* NiSi (nickel silicide) (space group #62), vacancy-mediated migration of bismuth, replacing silicon, paired with a silicon vacancy, b the shortest and c the longest axis: DFT-r2SCAN Bader charge of Bi (at the transition state) 0.41 e, magnetic moment of Bi (at the transition state) 0 μB, relaxation volume (at the transition state) 13.1 Å³, shortest Bi-Ni distance (at the transition state) 2.44 Å, shortest Bi-Si distance (at the transition state) 2.78 Å
* Si_Ga-substituted α-Ga2O3 (R-3c) at an Si fraction of 1.56% on the Ga site, 6.5×10²⁰ cm⁻³, periodic dopants in the neutral charge state, lattice vectors of the r2SCAN-relaxed undoped host, spin-orbit effects omitted: LAK on r2SCAN geometries (remark: not checked against measurements) Fermi level above the conduction band edge 0.862 eV